Computed values

compound, case, functional, remark, O 1s XPS chemical shift relative to the average binding energy 3–5.5 Å from the metal electrode in defect-free monoclinic HfO2(010) [eV]
monoclinic HfO2(010) sandwiched between W(110) electrodes with 5.6 additional O atoms/nm², O atom (bonded to 4 Hf at 2.10 to 2.22 Å; 3.2 Å from the defect's centre; 4.3 Å into the monoclinic HfO2(010) from the electrode's outer plane) at interstitial O (1.5 Å into the monoclinic HfO2(010) from the electrode's outer plane) in a stack, LAK ΔSCF on r²SCAN geometries, atoms' shifts narrowly missed their lab check; one small model of the interface; the shift's zero is unsure by a few tenths of an eV, 0.43